Q: What does r2SCAN+rVV10 give for HBr phase III [Cmc21]?
A: The magnitude of the Br quadrupole coupling constant is 442 MHz and the highest NQR transition frequency for Br is 223 MHz.

Task: estimate the r2SCAN meta-GGA result for La3RuPd [P-1, #2].
Answer: magnitude of the Pd quadrupole coupling constant 146 MHz and highest NQR transition frequency for Pd 39.8 MHz

Task: estimate the r2SCAN meta-GGA result for SrMgGe [P-62m, #189].
Answer: magnitude of the Mg quadrupole coupling constant 3.77 MHz and highest NQR transition frequency for Mg 1.01 MHz

Task: estimate the r2SCAN+rVV10 result for RbK2AlAs2 [Ibam].
Answer: magnitude of the K quadrupole coupling constant 4.45 MHz, highest NQR transition frequency for K 2.37 MHz, principal component of the electric field gradient at the aluminum site 0.199 ×10²¹ V/m², asymmetry parameter of the electric field gradient at Al 0.52, magnitude of the Al quadrupole coupling constant 0.707 MHz and highest NQR transition frequency for Al 0.202 MHz

Task: estimate the r2SCAN meta-GGA result for SrCa2Ag2Al7 [R-3m].
Answer: magnitude of the Ca quadrupole coupling constant 0.087 MHz, highest NQR transition frequency for Ca 0.019 MHz, principal component of the electric field gradient at the silver site -4.42 ×10²¹ V/m² and asymmetry parameter of the electric field gradient at Ag 0.00

Q: What does r2SCAN meta-GGA give for CuMgIn4S8 [R3m, #160]?
A: The magnitude of the Mg quadrupole coupling constant is 0.544 MHz and the highest NQR transition frequency for Mg is 0.163 MHz.

Task: estimate the r2SCAN meta-GGA result for Sr2CuSbS5 [Cmc21].
Answer: magnitude of the Sb quadrupole coupling constant 116 MHz and highest NQR transition frequency for Sb 34.5 MHz

Q: What does r2SCAN+rVV10 give for Ba2Sc2Bi2S [I4/mmm, #139]?
A: The magnitude of the Sc quadrupole coupling constant is 28.9 MHz, the highest NQR transition frequency for Sc is 6.08 MHz, the principal component of the electric field gradient at the bismuth site is 0.62 ×10²¹ V/m², the asymmetry parameter of the electric field gradient at Bi is 0.00, the magnitude of the Bi quadrupole coupling constant is 6.34 MHz and the highest NQR transition frequency for Bi is 1.06 MHz.